Li4Sn5O12 (space group C2/c) / r2SCAN+U / 4ph share of the scattering rate of heat-carrying phonons (r2SCAN+U, 300 K) 5.9 %